First-principles data

barium yttrium tantalate (Ba2YTaO6) (space group C2/m); DFT (r2SCAN) (remark: doubtful); electron band mass: 0.65 mₑ
Li3PSSe3 (space group Cm); DFT (r2SCAN) (remark: doubtful); electron band mass: 1.11 mₑ
TaCu2Al (space group Fm-3m); DFT (PBEsol); mean carrier speed at the Fermi energy: 3.571 10⁵ m/s; G_Hill: 47.16 GPa; aggregate Young's modulus Y (VRH): 129.8 GPa; elastic modulus C11: 205.7 GPa; elastic modulus C12: 159.7 GPa; elastic modulus C44: 75.95 GPa
ZrCdGa2 (space group P4/mmm); DFT (PBEsol); lowest zone-center optical phonon frequency (negative if imaginary): 112.4 1/cm